Calculations on MnPd5Bi in P4/mmm (spins parallel) with optB86b-vdW yield a calculated bandgap energy of 0.00 eV.